Simulation summary

trigonal BiIn$_{5}$Ag$_{2}$Ni$_{2}$ in P3m1, no. 156, biaxially strained by -1.5% in the (0001) plane by r2SCAN+rVV10 -> volume 20.5 Å³/atom
tetragonal BiScTe in P4/nmm, no. 129 by LDA -> volume 25.7 Å³/atom
Co2Pb5 in R-3m by GGA-PBEsol -> volume 23.3 Å³/atom
tetragonal CuRh$_{5}$Mn$_{2}$ in I4/mmm, no. 139 by PET-OMat-S (machine-learned potential) (remark: not the ground state) -> volume 13.6 Å³/atom
MnFe3Te4 in P-42m by PET-OMat-S (machine-learned potential) -> volume 23.2 Å³/atom
Co4Cu5Ni in P2/m, +0.8% uniaxial strain along [100] by r²SCAN -> volume 11.3 Å³/atom
rhombohedral Sn$_{5}$C$_{4}$O in R$\bar{3}$m, no. 166 by HSE -> volume 13.8 Å³/atom
tetragonal Al$_{5}$NiCoRu$_{3}$ in P4mm, no. 99 by r2SCAN+rVV10 -> volume 12.6 Å³/atom